Computed values

rhombohedral ordered In0.25Ga0.75Se [R3m, No. 160], with the lattice vectors of InGa3S4
functional: rev-vdW-DF2
m_e*: 0.27 m₀

BiSeI [P21/m]
functional: LDA
m_e*: 0.21 m₀

rhombohedral Cs3K2AuBi2 [R-3m, No. 166]
functional: PBEsol
m_e*: 0.14 m₀

cubic ordered Rb0.25Li0.75TaO3 [Im-3, No. 204]
functional: r2SCAN
m_e*: 0.53 m₀

tetragonal ZnAc2O4 [I4/mmm, No. 139]
functional: AK13
m_e*: 0.61 m₀

tetragonal CsRb2TcO4 [I-4, No. 82]
functional: HSEsol
m_e*: 1.30 m₀

HfO2 [Pbcn], -1.5% uniaxial strain along [001]
functional: HSE06
m_e*: 0.94 m₀

monoclinic IrAuS4 [P2/m, No. 10]
functional: r2SCAN
remark: doubtful
m_e*: 0.47 m₀

tetragonal ordered Zn0.5Cd0.5Te [P-4m2, No. 115], +3% uniaxial deformation along [110], cell otherwise fixed
functional: PBEsol
m_e*: 0.06 m₀

BSb [P42/mnm]
functional: PBEsol
m_e*: 0.36 m₀

monoclinic C14H8O2 [P21/c, No. 14], at p = 1.5 GPa
functional: rev-vdW-DF2
m_e*: 2.52 m₀

monoclinic B2S2O9 [C2, No. 5], +1.5% (001) biaxial strain
functional: HSE06+D3
m_e*: 0.60 m₀